Compound & Space group & Functional & Remark & Formation energy from the elements [eV per atom] \\
\hline
Co$_3$Ru$_3$WTi & P-4m2 & TM & doubtful: it includes the strain energy of another functional's geometry & -0.12 \\